crystal; symmetry; system; functional; remark; result
Cu2InSeS2; Cc; -; DFT-LDA; doubtful: it includes the strain energy of another functional's geometry; energy of formation -0.40 eV/atom
Al2C4TaTi5; P-3m1; V_C[0] center (next to 6 Ti), 48-atom simulation cell; r2SCAN meta-GGA; -; "mean outward shift of the defect site's first shell of neighbours 0.074 Å; largest shift of a host atom 0.077 Å"